Computed values

Crystal	Symmetry	Case	Method	Remark	Result
HfNi5As	P4/mmm	-	vdW-DF2	-	ΔE_f -0.3 eV/atom
Cs2CoSeSF	Cm	-	r2SCAN	doubtful	directionally averaged hole effective mass (harmonic mean) 3.052 m_0
SnSSe	R3m	-	rVV10	-	ρ 5.192 g/cc; ⟨d_NN⟩ 2.771 Å; unit cell dimension a 3.844 Å; c-axis lattice parameter 34.45 Å; average distance from the Sn site to its 6 nearest neighbors 2.801 Å
Tl2NiCl5	I4mm	-	HISS	doubtful	directionally averaged hole effective mass (harmonic mean) 1.124 m_0
Al6Si5	R-3c	-	HSE12	-	theoretical smallest direct gap 1.491 eV
MnRuBr6	C2/m	-1.6% biaxial strain parallel to (010)	rev-vdW-DF2	-	net spin moment 0.7 μB/atom
Co7Si	Fm-3m	-	BEEF-vdW	-	theoretical band gap 0.0 eV
PrNi5	P6/mmm	+1.6% biaxial strain parallel to (0001)	PBEsol+DMFT	-	maximum long-time d-shell magnetic moment in the paramagnetic phase 0.180 μ_B; instantaneous d-shell moment (maximum over sites) 1.030 μ_B; mass enhancement factor 1.780